compound & case & method & remark & result \\
\hline
Si(100)-(2×1):H with one H on each dimer atom & etch step I(g) → I (on its neighbour Si and a further Si), with the surface's Si-Si parted (the first reaction of I• near the Si-Si back bond of (*Si)2(*SiH)SiI), cell area 1.18 nm² & rev-vdW-DF2//r2SCAN+rVV10 & not checked against measurements; the gas has taken charge in one state, which semilocal DFT tends to put too low; without the halogen atom's spin-orbit coupling & initial-state adsorption energy E_ads (negative values indicate binding) -0.75 eV \\
(110) surface of germanium with one H atop every top-layer Ge atom & etch step (*Ge)(*GeH)GeBr2 + Br2(g) → (*GeH)GeBr3 + *GeBr (Br2 breaking the Ge-Ge back bond; once the site has reacted with 1 HBr), cell area 1.36 nm² & r2SCAN+rVV10 & not checked against measurements & initial-state adsorption energy E_ads (negative values indicate binding) -0.49 eV; energy of reaction, separated reactants to product -3.01 eV \\
α-cristobalite SiO2(101) with 4.9 NH2 per nm² & etch step (*O)3Si(NH2) + H2O(g) → (*O)2Si(NH2)(OH) + *OH (H2O breaking the Si-O back bond), in-plane cell area of 1.63 nm² & HSE06-D3(BJ)//r2SCAN+rVV10 & not checked against measurements; the surface is metastable, as it has a lower form & binding energy of the reactant to the surface (negative if bound) -0.48 eV; relative energy of the product (separated reactants = 0) -0.02 eV \\
six-coordinate site of α-AlF3(01-12) & ligand transfer F* + AlH(CH3)2 → H* + AlF(CH3)2, which hands H to a top Al atom (originally bonded to 6 F), cell area 1.92 nm² & rev-vdW-DF2//r2SCAN+rVV10 & not checked against measurements & initial-state adsorption energy E_ads (negative values indicate binding) -2.28 eV; ΔEr from isolated reactants to desorbed products -0.08 eV; reaction energy from the separated reactants to the adsorbed products, before desorption -2.58 eV; desorption energy of the product molecule 2.50 eV \\
ZnF2(110) with one added ZnF2 unit & ligand transfer F* + SiCl4 → Cl* + SiFCl3, which hands Cl to the added Zn atom (originally bonded to 5 F), 1.65 nm² cell & rev-vdW-DF2//r2SCAN+rVV10 & not checked against measurements & initial-state adsorption energy E_ads (negative values indicate binding) -0.59 eV; reaction energy from the separated reactants to the adsorbed products, before desorption -1.29 eV; ΔE (separated reactants → separated products, most stable surface structure found) -0.91 eV \\
bare β-Ga2O3(010) & etch step COF2(g) → COF (on 1 Ga and 1 O) + F (on 2 Ga), with the surface's Ga-O parted (COF2 breaking its C-F bond), 1.37 nm² cell & rev-vdW-DF2//r2SCAN+rVV10 & not checked against measurements; the surface is metastable, as it has a lower form & binding energy of the reactant to the surface (negative if bound) -0.65 eV; relative energy of the product (separated reactants = 0) -3.16 eV \\
(110)-oriented tantalum with a clean surface & etch step SF6(g) → F (on 2 Ta) + 4 F (each on 3 Ta) + SF (on 4 Ta) (SF6 breaking its S-F bond), cell area 1.23 nm² & RPBE//r2SCAN+rVV10 & not checked against measurements & initial-state adsorption energy E_ads (negative values indicate binding) 0.11 eV; energy of reaction, separated reactants to product -13.75 eV \\
bare TiN(100) & reaction ZrCp(NMe2)3 → Zr(C5H5)(NMe2)2* + NMe2* (dissociative adsorption), 1.16 nm² cell & r2SCAN+rVV10 & not checked against measurements; its electronic state is in doubt & binding energy before reaction (negative if bound) -2.45 eV; product energy referenced to the separated reactants -2.86 eV; product energy referenced to the separated reactants, at the energetically preferred site found -2.97 eV \\
(110)-oriented niobium with a clean surface & etch step NF3(g) → 3 F (each on 3 Nb) + N (on 3 Nb) (NF3 breaking its N-F bond), cell area 1.23 nm² & RPBE//r2SCAN+rVV10 & not checked against measurements & initial-state adsorption energy E_ads (negative values indicate binding) 0.24 eV; energy of reaction, separated reactants to product -12.94 eV \\
Si0.5Ge0.5(100)(2×1) with one F per dimer atom & etch step (*Ge)GeF3 + HF(g) → *GeH + GeF4(g) (HF breaking the last Ge-Ge back bond; once the site has reacted with 2 F2), cell area 1.22 nm² & r2SCAN+rVV10 & not checked against measurements; one random arrangement of the alloy & initial-state adsorption energy E_ads (negative values indicate binding) -0.50 eV; ΔEr from isolated reactants to desorbed products 0.44 eV; reaction energy from the separated reactants to the adsorbed products, before desorption -0.14 eV; desorption energy of the product molecule 0.57 eV \\
bare monoclinic HfO2(-111) & reaction WF6 → WF5* + F* (dissociative adsorption), 1.31 nm² cell & rev-vdW-DF2//r2SCAN+rVV10 & not checked against measurements & binding energy before reaction (negative if bound) -2.11 eV; product energy referenced to the separated reactants -2.22 eV; product energy referenced to the separated reactants, at the energetically preferred site found -2.23 eV \\
In0.5Ga0.5As(110) clean surface & reaction AsH3(g) → AsH2* + H* (dissociative adsorption; AsH2 goes to the Ga atom and H to the As atom) at two bonded surface atoms (bare Ga and bare As), surface supercell of 1.46 nm² & HSE06-D3(BJ)//r2SCAN+rVV10 & not checked against measurements; one random arrangement of the alloy & binding energy before reaction (negative if bound) -0.77 eV; product energy referenced to the separated reactants -0.41 eV; product energy referenced to the separated reactants, at the energetically preferred site found -0.89 eV \\